r2SCAN+U gives Mn₂ZrO₆ [C2/m] a total magnetic moment per atom of 0.0 μ_B/atom.
r²SCAN predicts that TiVB₃ [Cmcm] has a partial DOS of Ti 3d states at EF per eV and Ti atom of 0.22, a partial DOS of V 3d states at EF per eV and V atom of 0.43 and a partial DOS of B 2p states at EF per eV and B atom of 0.031.
r²SCAN gives InTi₅S₈ [C2/m] a minimum Ti–S interatomic distance of 2.39 Å and a minimum In–S interatomic distance of 3.36 Å.
r²SCAN gives CaIrGa2Al2 [Pmma] a lightness in the CIE L*a*b* color space of 80, a colour parameter a* of 0.00, a CIE 1976 b* coordinate of -3 and a metric chroma C*ab of 3.
r²SCAN predicts that LaCoAl [Pbcm] has a ħω_p of 2.14 eV, a vF,rms of 2.47 ×10⁵ m/s, a ρ·λ of 28.6 ×10⁻¹⁶ Ω m², a minimum plasma energy ħω_p of 1.36 eV, a max. plasma freq. of 2.47 eV and a figure of merit ρλ along the optimal transport axis of 22.7 ×10⁻¹⁶ Ω m².
r²SCAN predicts that La4IrIn2 [C2/m] (remark: metallic, and in good metals electrons carry most of the heat) has a Pugh's ductility index (B/G) of 3.11, a speed of longitudinal sound waves of 3.00 km/s, a shear sound velocity of 1.42 km/s, an average sound velocity of 1.60 km/s, a ΘD of 151 K and a minimum lattice thermal conductivity κ_min of 0.32 W/m-K.
r2SCAN+rVV10 predicts that BaCaZnSe3 [Cmcm] has an average electron effective mass of 0.44 m_0.
r2SCAN+U predicts that MgMnO2 [Pmmn] has an E above hull of 19 meV atom⁻¹ and a mass density of 4.55 g/cm³.
r2SCAN+U predicts that NiTi(PO4)2 [R3] has a minimum P–O interatomic distance of 1.48 Å, a minimum Ti–O interatomic distance of 1.86 Å and a minimum Ni–O interatomic distance of 1.97 Å.
r2SCAN+rVV10 predicts that Zn₃MnCr₈Te₁₆ [R3m] has an average Bader volume per Zn atom of 17.3 Å³, an average Bader volume per Mn atom of 16.9 Å³, an average Bader volume per Cr atom of 12.2 Å³ and an average Bader volume per Te atom of 35.6 Å³.
HSE predicts that Sr2Bi2Ti2OF2 [I4/mmm] has a theoretical band gap Eg of 0.0 eV.
r2SCAN + spin-orbit coupling predicts that C₈H₇KO₂Se [P2₁/c] has a valence-band spin-splitting energy of 0.00 meV, a valence-band spin-splitting coefficient α of 0.00 eV Å, a spin-orbit-induced spin splitting in the conduction band of 0.00 meV and a coefficient α of the linear-in-k spin splitting in the conduction band of 0.00 eV Å.
r²SCAN predicts that Mg₄MnNb₃N₈ [R3̄m] has a mean net atomic charge of Mg from Bader analysis of 1.72 e, a mean net atomic charge of Mn from Bader analysis of 1.47 e, a mean net atomic charge of Nb from Bader analysis of 2.27 e and a mean net atomic charge of N from Bader analysis of -1.90 e.
r²SCAN predicts that Au₅Bi [Cmmm] has a lightness in the CIE L*a*b* color space of 88, a colour parameter a* of -1, a CIE 1976 b* coordinate of 8 and a metric chroma C*ab of 9.
r²SCAN predicts that CaRh₄Ga₂Si [R3̄m] has an unscreened Drude ħω_p of 4.22 eV, an unscreened plasma energy (minimum over polarisation directions) of 3.57 eV, an energy of the lowest-lying plasmon of 15.98 eV, a solar absorptance of an opaque sample of 45 %, a luminous transmittance T_lum for a 10 nm thin film of 28 % and a spectral width of the indefinite-permittivity range of 0.00 eV.
r²SCAN predicts that Pd₆InGe [P4/mmm] has a partial DOS of Pd 4d states at EF per eV and Pd atom of 0.69, a partial DOS of In 5s states at EF per eV and In atom of 0.22, a partial DOS of In 5p states at EF per eV and In atom of 0.17, a partial DOS of Ge 4s states at EF per eV and Ge atom of 0.054 and a partial DOS of Ge 4p states at EF per eV and Ge atom of 0.27.